First-principles data

## molybdenite (MoS2) (P6_3/mmc), N(S)–N(S) complex, 2H structure, lattice parameters fixed at measured values, net charge 0
r2SCAN results
remark: such values missed their lab check, which had only other elements
Mo 3d core-electron binding energy shift ΔCEBE referenced to defect-free bulk (initial-state model, mean of 3 atoms at a distance of 1.9 Å from the defect centre): 0.17 eV
S 2p core-electron binding energy shift ΔCEBE referenced to defect-free bulk (initial-state model, mean of 11 atoms at a distance of 3.5 Å from the defect centre): 0.00 eV
Mo 3d core-electron binding energy shift ΔCEBE referenced to defect-free bulk (initial-state model, mean of 5 atoms at a distance of 4.8 Å from the defect centre): -0.03 eV
initial-state shift in S 2p core-electron binding energy (ΔCEBE) from its perfect-crystal value, for a single atom 5.9 Å from the defect center: 0.00 eV